Simulation summary

r2SCAN gives a (01-1)-oriented Bi12RhTa2ReO28 surface in No. 1 a surface energy of 0.62 J/m2.